Formula	Space group	System	Theory	Ionization potential (IP) [eV]	lab value
BaHCl	-	(100) thin film, about 9 Å thick, with Ca for the outermost Ba	PBEsol	5.91	-
RbAuO	I4/mmm	(110) surface, 20.9 Å film	LDA	3.39	-
NiSnAs$_2$	#160	(11$\bar{2}$0) surface, 6.0 Å film	PBE	4.51	-
Al$_2$CTe	#160	(11$\bar{2}$0) surface, 7.2 Å film	PBEsol	4.71	-
HfGeO$_4$	#65	(100) surface, 6.5 Å film	PBE	8.05	-
wurtzite AlP	#186	(11$\bar{2}$0) surface, 3.9 Å film	PBE	5.98	-
gamma-GaSe	R3m	sheet, 3 layers	r²SCAN+D4	5.53	GaSe (phase not stated): ionisation energy = 5.4 eV
Bi$_2$O$_2$S	#139	(100) surface, 3.8 Å film	SCAN	5.22	-